Computed values

Fe4Ni (space group C2/m), (100) surface, 11.5 Å thick / revPBE / D(E) averaged from about 0.2 eV below to about 0.2 eV above E_F 0.944 states/eV per atom / DOS spin polarization near E_F -57.13 % / largest on-site spin moment 2.931 μB
HfWCN (space group P3m1), (11-20) surface, 5.9 Å thick / DFT (LDA) / D(E) averaged from about 0.2 eV below to about 0.2 eV above E_F 0.540 states/eV per atom